Simulation summary

Calculations on an ordered monolayer of the alcohol C8H18O (R-OH → RO* + H*, R = octyl, H* on a surface anion) on clean monoclinic HfO2(-111) with rev-vdW-DF2 (remark: this kind of calculation missed its lab check; at one density or more, protons moved, so the layer isn't quite the equation's product) yield a packing density with the lowest energy per molecule (out of 2.29 and 4.58) of 2.29 molecules/nm². With BEEF-vdW on rev-vdW-DF2 geometries, we obtain for an ordered monolayer of the amine C10H6F17N (R-NH2 → RNH2*, R = 1H,1H,2H,2H-perfluorodecyl) on clean (111) facet of Cu2O (remark: this kind of calculation missed its lab check; a non-stoichiometric surface may be more stable; at one density or more, includes a rearrangement of the surface; at one density or more, the reference surface relaxed to a lower form) a packing density with the lowest energy per molecule (out of 1.61, 2.15 and 3.23) of 3.23 molecules/nm². Calculations on an ordered monolayer of the amine C8H19N (R-NH2 → RNH2*, R = octyl) on clean copper (111) surface with optB88-vdW on rev-vdW-DF2 geometries (remark: this kind of calculation missed its lab check; at one density or more, not every molecule is bonded to the surface) yield a packing density with the lowest energy per molecule (out of 3.64, 4.55 and 5.21) of 3.64 molecules/nm². Calculations on an ordered monolayer of the phosphonic acid C12H24F3O3P (R-PO(OH)2 → RPO3H* + ½ H2, R = 12,12,12-trifluorododecyl) on clean ruthenium (0001) surface with r²SCAN+rVV10 on rev-vdW-DF2 geometries (remark: this kind of calculation missed its lab check) yield a packing density with the lowest energy per molecule (out of 3.17, 3.97 and 4.54) of 4.54 molecules/nm². Calculations on an ordered monolayer of the aminosilane C12H29NSi (O-H* + R-SiMe2(NMe2) → O-SiMe2R* + HNMe2, R = octyl) on hydroxyl-terminated α-Al2O3(0001) (bridging OH, 15.3 nm⁻²) with r²SCAN+rVV10 on rev-vdW-DF2 geometries (remark: this kind of calculation missed its lab check) yield a packing density with the lowest energy per molecule (out of 2.04, 2.56 and 3.41) of 2.56 molecules/nm². With rev-vdW-DF2, we obtain for an ordered monolayer of the phosphonic acid C6H7O3P (R-PO(OH)2 → RPO3H* + ½ H2, R = phenyl) on bare Ta(110) (remark: this kind of calculation missed its lab check; at one density or more, a proton has passed between the heads, so the equation gives their average form) a packing density with the lowest energy per molecule (out of 3.72, 4.35 and 5.21) of 3.72 molecules/nm². Calculations on an ordered monolayer of the phosphonic acid C12H27O3P (R-PO(OH)2 → RPO3* + H2, R = dodecyl) on clean molybdenum (110) surface with BEEF-vdW on rev-vdW-DF2 geometries (remark: this kind of calculation missed its lab check) yield a packing density with the lowest energy per molecule (out of 3.58, 4.09 and 4.77) of 3.58 molecules/nm². Calculations on an ordered monolayer of the carboxylic acid C5H10O2 (R-COOH → RCOO* + H*, R = butyl, H* on a surface anion) on bare monoclinic WO3(001) with r²SCAN+rVV10 on rev-vdW-DF2 geometries (remark: this kind of calculation missed its lab check; at one density or more, protons moved, so the layer isn't quite the equation's product) yield a packing density with the lowest energy per molecule (out of 1.84 and 3.69) of 1.84 molecules/nm². Calculations on an ordered monolayer of the thiol C11H22S (R-SH → RS* + H*, R = undec-10-enyl, H* on a surface anion) on bare anatase TiO2(101) with BEEF-vdW on rev-vdW-DF2 geometries (remark: this kind of calculation missed its lab check; at one density or more, protons moved, so the layer isn't quite the equation's product) yield a packing density with the lowest energy per molecule (out of 2.58, 3.45 and 5.17) of 2.58 molecules/nm². Calculations on an ordered monolayer of the phosphonic acid C8H19O3P (R-PO(OH)2 → RPO3H* + ½ H2, R = octyl) on clean (100) facet of TiN with optB88-vdW on rev-vdW-DF2 geometries (remark: this kind of calculation missed its lab check) yield a packing density with the lowest energy per molecule (out of 3.2, 3.74 and 4.48) of 4.48 molecules/nm². With BEEF-vdW on rev-vdW-DF2 geometries, we obtain for an ordered monolayer of the carboxylic acid C7H6O2 (R-COOH → RCOO* + ½ H2, R = phenyl) on clean tungsten (110) surface (remark: this kind of calculation missed its lab check; at one density or more, a carboxylate has bent over, and binds through its carbon too) a packing density with the lowest energy per molecule (out of 3.54, 4.04 and 4.72) of 4.04 molecules/nm². Calculations on an ordered monolayer of the thiol C18H38S (R-SH → RS* + ½ H2, R = octadecyl) on clean silver (111) surface with BEEF-vdW on rev-vdW-DF2 geometries (remark: this kind of calculation missed its lab check; without the metal adatoms that real thiolates bind) yield a packing density with the lowest energy per molecule (out of 3.97, 4.63 and 5.56) of 4.63 molecules/nm². Calculations on an ordered monolayer of the thiol C12H26S (R-SH → RS* + H*, R = dodecyl, H* on a surface anion) on bare wurtzite ZnO(10-10) with BEEF-vdW on rev-vdW-DF2 geometries (remark: this kind of calculation missed its lab check) yield a packing density with the lowest energy per molecule (out of 2.98, 3.98 and 4.47) of 2.98 molecules/nm². Calculations on an ordered monolayer of the phosphonic acid C4H11O3P (R-PO(OH)2 → RPO3H* + H*, R = butyl, H* on a surface anion) on clean monoclinic ZrO2(-111) with rev-vdW-DF2 (remark: this kind of calculation missed its lab check; at one density or more, a proton has passed between the heads, so the equation gives their average form; at one density or more, protons moved, so the layer isn't quite the equation's product) yield a packing density with the lowest energy per molecule (out of 2.25 and 4.51) of 2.25 molecules/nm².